## fluorine-terminated m-HfO2(-111) with a F surface density of 18.3 nm⁻², reaction Hf* + 4 F* + 3 SiCl4(g) → Hf vacancy + HfFCl3(g) + 3 SiFCl3(g) at a top Hf atom (originally bonded to 6 F; already out on the surface, 6.3 Å from its lattice site), for a reconstructed variant of the surface, lateral cell area 1.31 nm²
rev-vdW-DF2//r2SCAN+rVV10 results
remark: r2SCAN+rVV10 missed its lab check on which materials etch; the surface has many rebuilt forms, and lower ones may exist; the surface is metastable, as it has a lower form
energy of the overall reaction per atom removed: 1.21 eV